Simulation summary

Q: What does GGA-PBEsol give for a zinc substitutional on ruthenium in B2 ruthenium monosilicide (1 in 16)?
A: The substitution energy is 3.2 eV.

Q: What does HSE06 give for the (110) facet of tetragonal PtAgCu2 (P4/mmm) (7.9 Å film) (remark: doubtful)?
A: The work function is 4.6 eV.

Q: What does GGA-PBEsol give for a neutral Zn vacancy (site 1 of 3) in Pd4AuZn5 (P4/mmm) (40-atom cell, from the pure elements)?
A: The formation energy is 1.7 eV.

Task: estimate the HSE06+D3 result for a free-standing 2D crystal of triclinic MgBi2F12 (P-1) (2 layers).
Answer: electron affinity 7.4 eV

Task: estimate the HSE06 result for the (001) facet of orthorhombic Nb2Sn3 (Cmce) (14.2 Å film) (remark: doubtful: it includes the strain energy of another functional's geometry).
Answer: surface energy 1.5 J/m²

Q: What does r2SCAN+rVV10+SOC give for monoclinic ScTiPd3Au4 (Cm) (remark: doubtful: it includes the strain energy of another functional's geometry)?
A: The formation energy is -0.6 eV per atom.

Q: What does r2SCAN+D4 give for neutral oxygen in an interstitial position in hexagonal Ba3As2P (P-62m) (36-atom cell, from the pure elements)?
A: The formation energy is -3.4 eV.

Q: What does r²SCAN give for a rubidium substitutional on potassium in monoclinic KH3O2 (P21/c) (1 in 8)?
A: The lattice constant a is 5.827 Å, the lattice constant b is 5.770 Å, the lattice constant c is 7.898 Å, the mean distance from the doped site to its 18 nearest neighbours is 2.971 Å and the change in volume per atom is 1.625 %.